Relaxed structures from a DFT study of Mn on Nb's site at the 1/2⟨111⟩ edge dislocation in Nb (Im-3m)

They can include metastable forms and reference structures, such as a clean host or a free molecule. Learned potentials proposed many of the starting structures, and made any amorphous part.

The defect in the dipole's cell (MnNb413), relaxed in PBEsol with the first 230 atoms held:
414
Lattice="32.6508 0 0 0.5205 27.8185 -2.6723 0 0 8.0168" pbc="T T T"
Nb 25.284 17.039 -1.354
Nb 22.582 17.095 -1.353
Nb 23.793 21.912 -1.389
Nb 20.648 22.086 -1.402
Nb 17.668 22.239 -1.383
Nb 23.89 26.363 -1.35
Nb 20.927 26.477 -1.362
Nb 17.927 26.644 -1.361
Nb 14.924 26.809 -1.356
Nb 19.906 17.304 -1.349
Nb 17.246 17.505 -1.334
Nb 26.84 26.405 -1.327
Nb 3.302 5.685 -0.053
Nb 6.39 5.885 -0.086
Nb 21.847 19.557 -0.133
Nb 19.237 19.814 -0.052
Nb 19.835 24.319 -0.05
Nb 24.354 0.816 -0.009
Nb 21.44 0.858 -0.006
Nb 27.271 0.87 -0.011
Nb 18.482 0.978 -0.004
Nb 15.481 1.141 0.003
Nb 12.477 1.31 0.004
Nb 21.5 5.403 -0.008
Nb 24.36 5.384 -0.013
Nb 27.224 5.407 -0.016
Nb 18.624 5.462 0.002
Nb 30.104 5.469 -0.021
Nb 0.351 5.561 -0.037
Nb 15.724 5.557 0.021
Nb 12.765 5.692 0.037
Nb 21.573 10.046 -0.038
Nb 24.371 10.016 -0.019
Nb 27.172 10.042 0.006
Nb 18.805 10.137 -0.041
Nb 29.946 10.129 0.016
Nb 16.091 10.279 -0.03
Nb 13.425 10.468 -0.014
Nb 24.377 14.71 -0.019
Nb 21.621 14.776 -0.034
Nb 27.14 14.761 -0.001
Nb 18.927 14.946 -0.017
Nb 16.256 15.135 0.001
Nb 24.396 19.438 -0.031
Nb 25.882 24.14 0.009
Nb 22.866 24.154 -0.032
Nb 16.822 24.494 -0.044
Nb 9.659 5.895 0.06
Nb 4.67 8.166 1.25
Nb 7.227 8.385 1.241
Nb 20.5 3.145 1.339
Nb 23.394 3.094 1.328
Nb 26.281 3.11 1.319
Nb 17.57 3.249 1.349
Nb 29.187 3.184 1.31
Nb 32.135 3.3 1.299
Nb 2.482 3.455 1.286
Nb 5.515 3.633 1.29
Nb 8.533 3.694 1.328
Nb 20.587 7.726 1.312
Nb 23.418 7.691 1.316
Nb 26.255 7.699 1.328
Nb 29.085 7.746 1.334
Nb 17.778 7.8 1.318
Nb 31.895 7.833 1.331
Nb 15.009 7.916 1.344
Nb 2.006 7.959 1.305
Nb 20.691 12.442 1.295
Nb 23.449 12.367 1.309
Nb 26.223 12.377 1.333
Nb 28.975 12.471 1.346
Nb 17.977 12.588 1.302
Nb 15.299 12.77 1.318
Nb 23.482 17.05 1.316
Nb 26.185 17.077 1.317
Nb 20.791 17.225 1.321
Nb 18.135 17.444 1.333
Nb 24.929 21.908 1.348
Nb 21.684 22.006 1.252
Nb 18.651 22.197 1.285
Nb 21.92 26.427 1.311
Nb 24.873 26.358 1.333
Nb 27.831 26.449 1.347
Nb 18.929 26.586 1.311
Nb 15.924 26.755 1.314
Nb 14.587 3.4 1.363
Nb 11.556 3.588 1.361
Nb 12.324 8.103 1.392
Nb 9.76 8.363 1.449
Nb 22.695 19.476 2.53
Nb 31.067 5.497 2.647
Nb 1.327 5.598 2.631
Nb 4.307 5.744 2.611
Nb 7.445 5.911 2.619
Nb 22.504 10.029 2.639
Nb 19.723 10.1 2.63
Nb 16.988 10.227 2.637
Nb 22.532 14.739 2.639
Nb 19.82 14.884 2.649
Nb 20.125 19.745 2.602
Nb 17.428 19.921 2.644
Nb 20.848 24.253 2.623
Nb 17.82 24.44 2.623
Nb 22.415 0.834 2.666
Nb 25.322 0.824 2.663
Nb 19.474 0.93 2.667
Nb 28.252 0.904 2.662
Nb 16.484 1.085 2.673
Nb 13.477 1.254 2.675
Nb 19.585 5.438 2.669
Nb 22.454 5.392 2.662
Nb 25.314 5.388 2.658
Nb 28.182 5.424 2.655
Nb 16.697 5.521 2.687
Nb 13.761 5.641 2.702
Nb 10.708 5.841 2.738
Nb 25.306 10.019 2.662
Nb 28.101 10.064 2.683
Nb 30.86 10.171 2.688
Nb 14.311 10.4 2.653
Nb 11.655 10.622 2.663
Nb 25.303 14.714 2.66
Nb 17.146 15.073 2.667
Nb 25.23 19.433 2.723
Nb 23.873 24.131 2.653
Nb 26.89 24.174 2.693
Nb 5.519 8.267 3.889
Nb 22.733 21.94 3.919
Nb 21.468 3.121 4.008
Nb 24.356 3.092 3.997
Nb 27.246 3.13 3.988
Nb 18.552 3.208 4.018
Nb 30.165 3.218 3.98
Nb 0.478 3.348 3.967
Nb 15.587 3.345 4.031
Nb 12.568 3.525 4.036
Nb 6.523 3.672 3.973
Nb 9.539 3.677 4.014
Nb 21.529 7.71 3.985
Nb 24.364 7.689 3.992
Nb 27.2 7.711 4.003
Nb 18.711 7.77 3.987
Nb 30.025 7.771 4.008
Nb 0.172 7.871 3.996
Nb 15.926 7.873 4.006
Nb 2.905 8.016 3.965
Nb 13.208 8.029 4.043
Nb 8.07 8.384 3.988
Nb 21.606 12.408 3.969
Nb 24.373 12.36 3.989
Nb 27.144 12.4 4.012
Nb 18.876 12.534 3.97
Nb 16.19 12.708 3.986
Nb 24.383 17.029 3.989
Nb 21.682 17.154 3.994
Nb 19.022 17.378 4
Nb 16.354 17.561 4.016
Nb 19.643 22.148 3.95
Nb 16.693 22.278 3.967
Nb 22.907 26.388 3.986
Nb 25.856 26.374 4.014
Nb 19.931 26.53 3.982
Nb 16.925 26.699 3.984
Nb 10.613 8.295 4.126
Nb 26.003 21.923 4.066
Nb 23.555 19.439 5.239
Nb 20.999 19.66 5.246
Nb 23.385 0.819 5.338
Nb 26.294 0.843 5.334
Nb 20.46 0.89 5.339
Nb 29.24 0.946 5.333
Nb 17.484 1.03 5.343
Nb 14.479 1.197 5.348
Nb 20.543 5.418 5.339
Nb 23.407 5.386 5.333
Nb 26.268 5.395 5.329
Nb 29.142 5.445 5.326
Nb 32.032 5.528 5.313
Nb 2.31 5.639 5.299
Nb 5.342 5.82 5.266
Nb 23.437 10.02 5.318
Nb 26.24 10.027 5.343
Nb 20.645 10.069 5.304
Nb 17.893 10.18 5.306
Nb 15.199 10.337 5.321
Nb 12.541 10.544 5.335
Nb 23.452 14.719 5.317
Nb 26.226 14.729 5.34
Nb 20.717 14.826 5.315
Nb 18.036 15.011 5.334
Nb 18.34 19.873 5.304
Nb 24.876 24.126 5.34
Nb 21.859 24.197 5.301
Nb 18.825 24.383 5.294
Nb 15.83 24.543 5.306
Nb 17.661 5.49 5.352
Nb 14.746 5.596 5.37
Nb 11.752 5.76 5.393
Nb 8.58 5.912 5.356
Nb 29.026 10.093 5.359
Nb 31.768 10.217 5.36
Nb 26.088 19.455 5.444
Nb 31.147 3.257 6.648
Nb 1.477 3.4 6.634
Nb 3.794 8.084 6.621
Nb 6.368 8.347 6.551
Nb 22.526 12.383 6.646
Nb 19.78 12.485 6.64
Nb 22.432 3.104 6.676
Nb 25.318 3.097 6.667
Nb 19.529 3.174 6.687
Nb 28.215 3.155 6.657
Nb 16.581 3.294 6.699
Nb 13.58 3.459 6.709
Nb 10.547 3.64 6.699
Nb 7.53 3.692 6.659
Nb 19.647 7.746 6.658
Nb 22.473 7.699 6.658
Nb 25.31 7.691 6.669
Nb 28.143 7.726 6.677
Nb 16.848 7.834 6.669
Nb 30.961 7.8 6.679
Nb 1.093 7.912 6.66
Nb 14.101 7.968 6.701
Nb 8.903 8.386 6.742
Nb 25.299 12.364 6.67
Nb 28.062 12.431 6.688
Nb 17.082 12.647 6.652
Nb 14.409 12.833 6.669
Nb 11.458 8.194 6.768
Nb 27.983 17.199 -1.358
Nb 30.645 17.421 -1.369
Nb 0.685 17.601 -1.375
Nb 3.42 17.728 -1.377
Nb 14.755 22.343 -1.362
Nb 11.949 26.939 -1.354
Nb 6.121 26.957 -1.352
Nb 9.025 26.994 -1.354
Nb 14.544 17.659 -1.317
Nb 8.98 17.813 -1.327
Nb 11.782 17.77 -1.313
Nb 6.162 17.864 -1.319
Nb 27.055 21.977 -1.278
Nb 30.113 22.166 -1.316
Nb 3.292 22.345 -1.344
Nb 6.122 22.337 -1.3
Nb 33.059 22.268 -1.328
Nb 8.996 22.422 -1.338
Nb 11.869 22.403 -1.346
Nb 29.828 26.546 -1.328
Nb 32.834 26.705 -1.333
Nb 3.177 26.847 -1.346
Nb 30.235 0.991 -0.014
Nb 0.586 1.142 -0.025
Nb 3.588 1.303 -0.031
Nb 6.557 1.434 -0.031
Nb 9.503 1.441 -0.003
Nb 32.671 10.27 0.013
Nb 2.695 10.453 0.001
Nb 5.356 10.675 -0.002
Nb 10.759 10.691 -0.01
Nb 8.057 10.796 -0.006
Nb 29.845 14.927 -0.015
Nb 32.524 15.122 -0.028
Nb 2.568 15.305 -0.031
Nb 13.562 15.31 0.017
Nb 5.292 15.431 -0.027
Nb 10.821 15.434 0.017
Nb 8.048 15.481 -0.009
Nb 29.545 19.786 0.019
Nb 32.277 19.937 -0.018
Nb 2.495 20.035 -0.028
Nb 16.508 19.963 -0.016
Mn 5.226 20.105 -0.018
Nb 7.973 20.125 -0.001
Nb 10.882 20.116 0.009
Nb 13.715 20.062 0.003
Nb 28.919 24.283 0.027
Nb 31.947 24.448 0.018
Nb 2.269 24.571 0.009
Nb 13.856 24.624 -0.03
Nb 5.172 24.663 -0.002
Nb 8.046 24.706 -0.013
Nb 10.936 24.696 -0.019
Nb 26.944 19.524 0.101
Nb 31.687 12.633 1.341
Nb 1.715 12.822 1.332
Nb 4.395 13.008 1.319
Nb 12.621 12.962 1.338
Nb 7.129 13.116 1.321
Nb 9.902 13.095 1.341
Nb 28.872 17.277 1.314
Nb 31.536 17.487 1.298
Nb 1.59 17.643 1.289
Nb 4.359 17.819 1.265
Nb 7.112 17.814 1.324
Nb 9.911 17.809 1.345
Nb 1.374 22.3 1.331
Nb 4.27 22.309 1.286
Nb 15.72 22.312 1.303
Nb 7.096 22.41 1.331
Nb 9.95 22.417 1.325
Nb 12.826 22.389 1.323
Nb 30.83 26.601 1.343
Nb 1.186 26.755 1.335
Nb 4.163 26.892 1.327
Nb 12.932 26.901 1.318
Nb 7.091 26.977 1.321
Nb 9.996 26.988 1.317
Nb 15.452 17.613 1.35
Nb 12.706 17.738 1.36
Nb 28.099 22.055 1.375
Nb 31.1 22.205 1.35
Nb 1.586 1.195 2.645
Nb 4.58 1.35 2.639
Nb 7.537 1.456 2.648
Nb 0.767 15.179 2.641
Nb 3.47 15.353 2.64
Nb 6.206 15.457 2.647
Nb 0.556 19.972 2.636
Nb 3.356 20.062 2.64
Nb 6.136 20.114 2.595
Nb 14.838 24.586 2.639
Nb 31.234 1.038 2.654
Nb 10.488 1.405 2.674
Nb 0.914 10.325 2.681
Nb 3.579 10.526 2.67
Nb 6.256 10.731 2.668
Nb 8.959 10.785 2.667
Nb 28.049 14.808 2.668
Nb 30.738 14.993 2.651
Nb 14.463 15.256 2.685
Nb 11.742 15.398 2.692
Nb 8.981 15.465 2.678
Nb 27.787 19.626 2.743
Nb 30.441 19.847 2.677
Nb 14.648 20.034 2.673
Nb 8.994 20.129 2.67
Nb 11.833 20.102 2.678
Nb 29.933 24.344 2.698
Nb 32.94 24.499 2.684
Nb 3.24 24.607 2.675
Nb 6.129 24.683 2.665
Nb 9.015 24.723 2.664
Nb 11.909 24.681 2.651
Nb 3.493 3.514 3.957
Nb 29.885 12.52 4.018
Nb 32.582 12.694 4.011
Nb 2.604 12.882 4.001
Nb 13.516 12.899 4.004
Nb 5.3 13.057 3.987
Nb 8.055 13.117 4
Nb 10.815 13.064 4.018
Nb 27.09 17.133 3.986
Nb 29.758 17.354 3.981
Nb 32.436 17.544 3.968
Nb 2.509 17.693 3.961
Nb 13.627 17.703 4.031
Nb 5.259 17.785 3.979
Nb 8.037 17.82 4.011
Nb 10.844 17.79 4.028
Nb 29.115 22.118 4.035
Nb 32.087 22.242 4.018
Nb 2.342 22.324 3.997
Nb 5.196 22.389 4.001
Nb 8.036 22.417 4.009
Nb 10.902 22.417 4
Nb 13.789 22.368 3.99
Nb 28.828 26.496 4.018
Nb 31.833 26.653 4.013
Nb 2.183 26.807 4.001
Nb 5.145 26.931 3.996
Nb 13.924 26.858 3.991
Nb 8.059 26.998 3.994
Nb 10.969 26.967 3.991
Nb 32.232 1.092 5.322
Nb 2.587 1.249 5.316
Nb 5.571 1.398 5.31
Nb 11.48 1.359 5.348
Nb 8.52 1.458 5.331
Nb 4.465 10.603 5.341
Nb 9.859 10.745 5.338
Nb 7.157 10.777 5.337
Nb 28.95 14.865 5.335
Nb 31.629 15.055 5.319
Nb 1.66 15.24 5.31
Nb 4.382 15.397 5.317
Nb 7.131 15.473 5.33
Nb 31.351 19.896 5.34
Nb 1.482 20.006 5.322
Nb 15.583 20.002 5.338
Nb 7.101 20.123 5.342
Nb 4.211 24.635 5.349
Nb 7.09 24.698 5.338
Nb 9.974 24.714 5.331
Nb 12.879 24.655 5.319
Nb 1.805 10.386 5.35
Nb 15.361 15.197 5.351
Nb 12.654 15.359 5.364
Nb 9.902 15.453 5.357
Nb 28.658 19.714 5.383
Nb 4.316 20.083 5.383
Nb 9.932 20.124 5.362
Nb 12.773 20.085 5.351
Nb 27.905 24.223 5.37
Nb 30.939 24.4 5.367
Nb 1.276 24.545 5.351
Nb 4.505 3.577 6.63
Nb 30.788 12.575 6.689
Nb 0.822 12.755 6.681
Nb 3.499 12.952 6.669
Nb 11.722 13.018 6.688
Nb 6.212 13.095 6.659
Nb 8.978 13.116 6.679
